Relaxed structures from a DFT study of a vacancy of Cd next to interstitial H in CdTe (F-43m)

They can include metastable forms, forms that only their symmetry keeps from distorting, and reference structures, such as a clean host or a free molecule. Many lattices were held, and may come from another functional. Learned potentials proposed many of the starting structures, and made any amorphous part.

A supercell with the defect (31 Cd, 1 H and 32 Te atoms, charge +1), relaxed in r2SCAN:
64
Lattice="0 0 13.1147 0 13.1149 0 -13.1149 0 0" pbc="T T T"
Cd -3.473 9.753 0.046
Cd -13.098 12.968 0.006
H -5.727 1.024 0.83
Te -7.541 11.447 1.009
Te -11.509 1.658 1.535
Te -8.279 4.906 1.63
Te -1.557 4.963 1.621
Te -11.388 8.307 1.616
Te -1.713 11.418 1.608
Te -4.871 7.96 1.686
Te -4.725 1.897 1.832
Cd -6.511 9.752 3.083
Cd -0.032 9.833 3.232
Cd -13.104 3.282 3.252
Cd -9.861 6.594 3.28
Cd -3.209 13.052 3.348
Cd -6.659 3.435 3.356
Cd -3.188 6.472 3.37
Cd -10.187 0.375 3.573
Te -4.95 11.418 4.844
Te -1.616 1.65 4.941
Te -11.466 4.91 4.907
Te -1.612 8.205 4.945
Te -8.183 8.273 4.857
Te -11.478 11.438 4.926
Te -8.14 1.611 4.958
Te -4.937 4.963 5.001
Cd -3.325 9.833 6.525
Cd -9.834 3.286 6.56
Cd -3.305 3.281 6.569
Cd -13.111 6.533 6.561
Cd -6.566 6.695 6.589
Cd -9.784 9.848 6.598
Cd -6.551 12.967 6.574
Cd -13.093 13.111 6.579
Te -8.176 4.926 8.148
Te -11.458 1.641 8.214
Te -5.022 1.658 8.164
Te -1.65 4.91 8.207
Te -11.495 8.211 8.177
Te -1.632 11.438 8.194
Te -4.942 8.308 8.284
Te -8.204 11.469 8.286
Cd -2.985 0.374 9.486
Cd -9.93 6.461 9.742
Cd -13.111 3.286 9.838
Cd -3.279 6.594 9.811
Cd -9.746 0.151 9.926
Cd -6.723 3.239 9.907
Cd -13.075 9.848 9.888
Cd -6.654 9.815 10.013
Te -4.928 4.905 11.393
Te -8.243 7.986 11.43
Te -1.599 1.611 11.532
Te -11.524 4.926 11.496
Te -1.701 8.272 11.489
Te -11.386 11.469 11.468
Te -8.026 1.517 11.647
Te -5.549 11.448 12.131
Cd -9.765 3.239 12.95
Cd -3.201 3.435 13.013
Cd -9.66 9.816 13.018
Cd -6.561 6.456 13.111
Cd -13.083 6.695 13.106

A supercell with the defect (31 Cd, 1 H and 32 Te atoms, charge +1), relaxed in HSE06:
64
Lattice="0 0 13.1147 0 13.1149 0 -13.1149 0 0" pbc="T T T"
Cd -13.099 12.982 0.005
Cd -3.461 9.751 0.057
H -5.727 1.003 0.83
Te -7.532 11.417 0.995
Te -11.512 1.665 1.545
Te -8.274 4.904 1.63
Te -1.566 4.961 1.621
Te -11.394 8.3 1.615
Te -1.707 11.425 1.609
Te -4.872 7.962 1.685
Te -4.728 1.884 1.829
Cd -6.5 9.75 3.096
Cd -0.027 9.834 3.231
Cd -13.108 3.292 3.256
Cd -9.856 6.594 3.277
Cd -6.655 3.427 3.351
Cd -3.19 6.479 3.368
Cd -3.205 13.05 3.353
Cd -10.192 0.382 3.582
Te -4.949 11.424 4.85
Te -1.617 1.654 4.941
Te -11.467 4.918 4.908
Te -1.614 8.211 4.943
Te -8.182 8.27 4.859
Te -11.48 11.442 4.928
Te -8.147 1.624 4.962
Te -4.936 4.961 4.992
Cd -3.327 9.834 6.53
Cd -13.094 -0.001 6.578
Cd -9.838 3.298 6.568
Cd -3.302 3.292 6.565
Cd -13.112 6.543 6.561
Cd -6.566 6.683 6.588
Cd -9.784 9.847 6.595
Cd -6.552 12.981 6.573
Te -11.46 1.644 8.212
Te -5.012 1.664 8.16
Te -8.175 4.926 8.156
Te -1.65 4.918 8.205
Te -11.493 8.215 8.179
Te -1.63 11.442 8.192
Te -4.943 8.3 8.279
Te -8.203 11.472 8.278
Cd -2.976 0.382 9.48
Cd -9.925 6.468 9.747
Cd -13.104 3.298 9.834
Cd -3.281 6.594 9.816
Cd -9.752 0.144 9.92
Cd -6.715 3.234 9.91
Cd -13.078 9.847 9.888
Cd -6.663 9.808 9.999
Te -4.928 4.904 11.398
Te -8.241 7.987 11.432
Te -1.595 1.624 11.525
Te -11.516 4.926 11.497
Te -1.699 8.269 11.49
Te -11.394 11.472 11.469
Te -8.033 1.511 11.639
Te -5.564 11.418 12.141
Cd -9.763 3.235 12.957
Cd -3.206 3.427 13.016
Cd -9.674 9.808 13.01
Cd -6.56 6.455 13.113
Cd -13.085 6.683 13.106

A supercell with the defect (31 Cd, 1 H and 32 Te atoms, charge +1), relaxed in PBEsol:
64
Lattice="0 0 13.1147 0 13.1149 0 -13.1149 0 0" pbc="T T T"
Cd -13.101 12.986 0.004
Cd -3.467 9.747 0.051
H -5.729 1.003 0.828
Te -7.548 11.398 0.996
Te -11.52 1.676 1.546
Te -8.272 4.904 1.628
Te -1.566 4.966 1.624
Te -11.398 8.292 1.617
Te -1.708 11.423 1.606
Te -4.871 7.961 1.685
Te -4.715 1.895 1.842
Cd -6.506 9.745 3.091
Cd -0.027 9.839 3.23
Cd -13.111 3.299 3.261
Cd -9.855 6.591 3.277
Cd -6.652 3.43 3.353
Cd -3.191 6.485 3.367
Cd -3.206 13.05 3.352
Cd -10.223 0.41 3.613
Te -4.952 11.422 4.848
Te -1.618 1.658 4.939
Te -11.468 4.922 4.912
Te -1.615 8.214 4.942
Te -8.181 8.264 4.861
Te -11.488 11.442 4.939
Te -8.15 1.635 4.972
Te -4.934 4.966 4.992
Cd -3.328 9.84 6.53
Cd -13.095 0.012 6.577
Cd -9.842 3.303 6.572
Cd -3.297 3.299 6.563
Cd -13.113 6.551 6.56
Cd -6.569 6.678 6.587
Cd -9.782 9.848 6.594
Cd -6.553 12.985 6.571
Te -11.456 1.644 8.216
Te -5.012 1.675 8.153
Te -8.173 4.922 8.162
Te -1.645 4.922 8.205
Te -11.49 8.214 8.182
Te -1.618 11.442 8.184
Te -4.941 8.293 8.274
Te -8.197 11.466 8.279
Cd -2.942 0.411 9.448
Cd -9.927 6.462 9.745
Cd -13.099 3.303 9.83
Cd -3.282 6.591 9.817
Cd -9.758 0.128 9.915
Cd -6.715 3.227 9.915
Cd -13.079 9.847 9.89
Cd -6.66 9.792 9.999
Te -4.93 4.904 11.399
Te -8.244 7.978 11.429
Te -1.585 1.636 11.522
Te -11.51 4.922 11.499
Te -1.697 8.264 11.49
Te -11.394 11.466 11.475
Te -8.034 1.495 11.639
Te -5.562 11.4 12.125
Cd -9.758 3.229 12.959
Cd -3.205 3.431 13.02
Cd -9.675 9.792 13.013
Cd -6.56 6.458 13.113
Cd -13.086 6.678 13.103

A supercell with the defect (31 Cd, 1 H and 32 Te atoms, charge +1), relaxed in RPBE:
64
Lattice="0 0 13.1147 0 13.1149 0 -13.1149 0 0" pbc="T T T"
Cd -6.558 6.461 -0.001
Cd -3.505 9.781 0.007
Cd -13.098 12.944 0.011
H -5.757 1.039 0.8
Te -7.548 11.55 1.017
Te -11.502 1.651 1.514
Te -8.294 4.91 1.619
Te -1.554 4.965 1.615
Te -11.373 8.325 1.613
Te -1.728 11.407 1.601
Te -4.875 7.98 1.681
Te -4.736 1.9 1.82
Cd -6.55 9.78 3.052
Cd -13.104 3.264 3.242
Cd -0.038 9.831 3.229
Cd -6.668 3.442 3.347
Cd -9.87 6.595 3.285
Cd -3.218 13.054 3.339
Cd -3.189 6.475 3.368
Cd -10.147 0.331 3.52
Te -4.957 11.407 4.828
Te -8.122 1.588 4.942
Te -1.616 1.64 4.942
Te -11.463 4.892 4.904
Te -8.179 8.275 4.851
Te -11.468 11.426 4.918
Te -4.942 4.964 5.004
Te -1.606 8.198 4.951
Cd -9.819 3.262 6.546
Cd -3.328 9.832 6.519
Cd -3.315 3.264 6.569
Cd -13.109 6.512 6.563
Cd -6.562 6.705 6.602
Cd -9.779 9.841 6.601
Cd -6.546 12.943 6.575
Cd -13.089 13.093 6.583
Te -11.451 1.635 8.221
Te -5.044 1.65 8.17
Te -8.17 4.912 8.152
Te -1.653 4.893 8.209
Te -11.496 8.203 8.176
Te -1.639 11.426 8.203
Te -4.945 8.326 8.299
Te -8.21 11.471 8.297
Cd -3.037 0.33 9.526
Cd -9.926 6.459 9.746
Cd -3.273 6.595 9.802
Cd -9.729 0.173 9.943
Cd -6.743 3.215 9.93
Cd -0.01 3.262 9.852
Cd -13.071 9.841 9.892
Cd -6.632 9.857 10.04
Te -4.939 4.909 11.378
Te -8.237 8.008 11.436
Te -1.615 1.588 11.55
Te -11.52 4.913 11.502
Te -1.707 8.275 11.492
Te -11.375 11.471 11.461
Te -7.964 1.455 11.71
Te -5.541 11.552 12.125
Cd -9.743 3.217 12.93
Cd -3.211 3.443 13.004
Cd -9.633 9.857 13.04
Cd -13.071 6.706 13.11
